r2SCAN+U predicts that Cu3 F3 O4 P1 (R3, rhombohedral) has an electrons per atom (filled shells, Cu 3d) of 9.1, a band centre from the valence band top (filled shells, Cu 3d) of -3.15 eV, an electrons per atom (filled shells, P 3p) of 1.1, a band centre from the valence band top (filled shells, P 3p) of -5.01 eV, an electrons per atom (filled shells, O 2p) of 5.0 and a band centre from the valence band top (filled shells, O 2p) of -2.88 eV.